Computed values

Q: What does r²SCAN give for Ni12AlSb3 in P4/mmm?
A: The (ρλ)_max (worst transport axis) is 38.5 ×10⁻¹⁶ Ω m².

Task: estimate the r²SCAN result for LaY2Mg in P4/mmm.
Answer: B_0 35 GPa

Task: estimate the r²SCAN result for CsPaTeO6 in Imma.
Answer: minimum tellurium–oxygen bond distance d_min 1.91 Å, minimum protactinium–oxygen bond distance d_min 2.14 Å and minimum cesium–oxygen bond distance d_min 3.35 Å

Q: What does r2SCAN shifted to the HSE06 gap+SOC give for Ca5GeBi2 in Pnma?
A: The calculated blueshift of the absorption onset from the bandgap is 0.29 eV, the photon energy at which the direct absorption coefficient reaches 10 μm⁻¹ is 1.43 eV, the absorption coefficient at 589 nm from direct transitions is 37 per μm and the limiting efficiency of a 0.5-micrometre-thick solar cell based on the direct absorption spectrum is 9.9 %.

Q: What does r²SCAN give for BiMnS2Cl in Pnma?
A: The centre of gravity of the occupied S 3p states with respect to the top of the valence band is -2.76 eV, the occupation n_3p per Cl atom is 5.6 and the centre of gravity of the occupied Cl 3p states with respect to the top of the valence band is -3.27 eV.

Q: What does r2SCAN+U give for gadolinium iron garnet (Gd3Fe5O12)?
A: The mean Bader effective charge Q_B of Gd is 2.19 e, the mean Bader effective charge Q_B of Fe is 1.84 e and the mean Bader effective charge Q_B of O is -1.32 e.

Task: estimate the r2SCAN+rVV10 result for AgBSe2 in P-1.
Answer: mean Bader effective charge Q_B of Ag 0.35 e, mean Bader effective charge Q_B of B 0.93 e and mean Bader effective charge Q_B of Se -0.64 e

Q: What does r²SCAN give for Ca2In3Sn3 in Pmmm?
A: The mean Bader effective charge Q_B of Ca is 1.32 e, the mean Bader effective charge Q_B of In is -0.26 e and the mean Bader effective charge Q_B of Sn is -0.61 e.